First-principles data

Compound & System & Method & Remark & Al 2p3/2 core-electron binding energy (CEBE) from the adsorbate-free substrate's vacuum level on a scale anchored to one measured line [eV] \\
\hline
hydroxyl-covered (0001) face of alpha-Al2O3 bearing 15.3 bridged OH groups per square nanometre & Al atom (in CH4Al; bonded to H and C, and to 2 O of the surface) of reacted AlMe (turned into CH4Al (with H from the slab, on O)), surface coverage 0.73 nm⁻² & PBEsol ΔSCF on r²SCAN+rVV10 geometries & its lab check passed, but had no case like this; its calibration, in a metal, may not carry over; other products may be lower & 77.35 \\